Q: What does r2SCAN with spin–orbit coupling give for electrons in ordered In₀.₈₇₅Al₀.₁₂₅P in F4̄3m, No. 216?
A: The thermoelectric power at 900 K and a carrier density of 1e+18 cm⁻³ is -372 μV K⁻¹, the thermoelectric power at 900 K and a carrier density of 1e+19 cm⁻³ is -193 μV K⁻¹ and the thermoelectric power at 900 K and a carrier density of 1e+20 cm⁻³ is -120 μV K⁻¹.